Calculated properties

compound  space group  case  method  maximum dynamically screened moment of a d shell in the paramagnetic state [Bohr magnetons]  largest instantaneous d-electron local moment [Bohr magnetons]  quasiparticle mass enhancement
CaCo5  P6/mmm  +2.4% shear strain between [11-20] and [1-100]  PBEsol+DMFT  0.928  1.597  2.633
CoRuAs  F-43m  -  PBEsol+DMFT  0.370  1.487  1.488